| compound | symmetry | theory | theoretical least direct gap [eV] |
|---|---|---|---|
| Li4PtGaO6 | C2 | DFT-HSE06 | 0.33 |